First-principles data

We ran rigid-ion Morse (force field) on ordered Mg$_{0.5}$Zn$_{0.5}$O [Pmmn, #59] (+3.6% [001] uniaxial strain) and found that its strain energy per atom is 9.359 meV atom⁻¹ and its tension-positive uniaxial stress is 8.717 GPa.

When Cd$_{6}$Se$_{5}$Te [Cm, #8] (+0.8% (100) biaxial strain) is calculated with PET-MAD-S 1.6 (machine-learned potential), the strain energy per atom is 0.810 meV atom⁻¹ and the avg. in-plane stress (+ = tension) is 0.526 GPa.